Within r2SCAN+rVV10, monoclinic Ra2OAtF [C2/m] is found to have an E_f of -2.88 eV atom⁻¹. Within r2SCAN+U, rhombohedral BaMnF6 [R-3] is found to have an E_f of -3.25 eV atom⁻¹. Sr3La3Au4 [Amm2] was studied in DFT-r2SCAN, where its E_f equals -0.67 eV atom⁻¹. Within DFT-r2SCAN, ScZr2NiAu2Al3 [Amm2] is found to have an E_f of -0.74 eV atom⁻¹. Within DFT-r2SCAN, monoclinic La3Ga4Al2 [C2/m] is found to have an E_f of -0.73 eV atom⁻¹. Rb6Br5F [C2/m] was studied in r2SCAN+rVV10, where its E_f equals -2.10 eV atom⁻¹. Within r2SCAN+rVV10, monoclinic K2CuIn3Se6 [C2/c] is found to have an E_f of -0.91 eV atom⁻¹. Within DFT-r2SCAN, orthorhombic LaMgCo [Cmcm] is found to have an E_f of -0.02 eV atom⁻¹. Within DFT-r2SCAN, tetragonal Ta2RhPt [I4/mmm] is found to have an E_f of -0.63 eV atom⁻¹. tetragonal SrAlF5 [I4/m] was studied in DFT-r2SCAN, where its E_f equals -4.05 eV atom⁻¹. Cu4InSb [F-43m] was studied in DFT-r2SCAN, where its E_f equals 0.09 eV atom⁻¹. Within r2SCAN+U, orthorhombic Fe3O2F2 [Pmma] is found to have an E_f of -1.85 eV atom⁻¹. Within DFT-r2SCAN, monoclinic Ti3Ni2Pt [P2/m] is found to have an E_f of -0.57 eV atom⁻¹. Within r2SCAN+rVV10, monoclinic RbNaLiBr3 [C2/m] is found to have an E_f of -1.81 eV atom⁻¹. Within DFT-r2SCAN, tetragonal CsNaOsO4 [I-4] is found to have an E_f of -1.46 eV atom⁻¹. Within DFT-r2SCAN, Mg3CrHf2N6 [C2/m] is found to have an E_f of -1.35 eV atom⁻¹.